{"compound": "wurtzite InN", "space_group": "P63mc", "method": "MACE-MPA-0+D3(BJ) (machine-learned potential)", "bulk elastic modulus [GPa]": 120, "expt.": "bulk modulus 140 GPa (wurtzite, 300 K, adiabatic, derived from measured elastic constants)"}
{"compound": "NaAgSe", "space_group": "P4/nmm", "system": "-0.75% biaxial strain in the (001) plane", "method": "r2SCAN", "energy relative to the unstrained structure [meV/atom]": 0.450, "mean in-plane normal stress in the tension-positive convention [GPa]": -0.534}